DFT results

optB86b-vdW run on ZnSiO3 [Ibam], Sb substituting for Si, 1 in 12 (remark: doubtful: it includes the strain energy of another functional's geometry) finished: energy of substitution = 5.36 eV